Q: What does r2SCAN give for Sc2HfPd3Ge3 [Amm2]?
A: The E_form is -0.9 eV atom⁻¹.

Q: What does r2SCAN give for FeCrGeSe4 [P4122]?
A: The mean atoms-in-molecules (AIM) basin volume for Fe is 15.0 Å3, the mean atoms-in-molecules (AIM) basin volume for Cr is 10.7 Å3, the mean atoms-in-molecules (AIM) basin volume for Ge is 15.0 Å3 and the mean atoms-in-molecules (AIM) basin volume for Se is 27.6 Å3.

Q: What does r²SCAN+rVV10 give for Ta2Sb2S7 [Imm2]?
A: The 44 component of the elastic stiffness tensor in Voigt notation is 14.9 GPa, the 55 component of the elastic stiffness tensor in Voigt notation is 22.7 GPa and the 66 component of the elastic stiffness tensor in Voigt notation is 36.1 GPa.

Q: What does r2SCAN give for YFe2GeC [Cmcm]?
A: The magnetization M is 0.0 μB per atom.